| Compound | Space group | Theory | Colour CIELAB (L*) | Colour CIELAB (a*) | Colour CIELAB (b*) | Colour CIELAB (C*) |
|---|---|---|---|---|---|---|
| Zr2PtN | Cmcm | DFT-r2SCAN | 78 | -4 | 6 | 7 |